InCl3 (111) [C2/m] | r2SCAN | surface energy: 0.1 J/m2
PtTi3N2 (10-11) [P6_3/mmc] | r2SCAN | surface energy: 1.9 J/m2
Sc11GaAl12N24 [Pm], (010) surface | r2SCAN | surface energy: 1.8 J/m2
Ca2Mn(PO4)2·2H2O (001) [P-1] | r2SCAN+U+rVV10 | surface energy: 0.5 J/m2
Ag2InGaTe2Se2 (20-1) [C2] | r2SCAN+rVV10 | surface energy: 0.4 J/m2
PtZn4 (121) [I4/m] | r2SCAN | surface energy: 1.0 J/m2
SnGe4O9 (100) [C2] | r2SCAN | surface energy: 0.8 J/m2
TiSiO4 (111) [F-43m] | r2SCAN (remark: may be polar) | surface energy: 1.4 J/m2